First-principles data

crystal  symmetry  system  functional  remark  result
Mo1 Ta8  #139  -  r²SCAN  -  formation energy per atom -0.04 eV/atom
ordered Mg₇Ga₀.₅Al₀.₅  #187  -  r²SCAN  -  shear elastic modulus 22 GPa; Young's modulus of elasticity 56 GPa
Ni1 O6 Sr2 Ta1  #87  (001) slab  r²SCAN  -  surface energy per unit area 1.22 J/m2
Ge8Te7Se  R3m  -  r2SCAN+rVV10  -  formation energy per atom -0.05 eV/atom
Cl1 Gd1 H2 O2  #11  -  a calculation of Ce³⁺'s light (r2SCAN+U ΔSCF and a learned potential's force constants)  -  width of each of the two Ce³⁺ emission bands at 300 K 302 meV
Mn1 Sc1 Si2  #55  -  r²SCAN  -  total magnetic moment per atom 0.00 μB per atom
Bi1 O6 Sm3  #206  -  HSE06  4f levels left out  calculated band gap Eg 3.52 eV
ordered MgTe₀.₂₅Se₀.₇₅  #166  -  HSE06  -  calculated minimum direct energy gap 2.10 eV; calculated energy gap including spin-orbit interaction 0.83 eV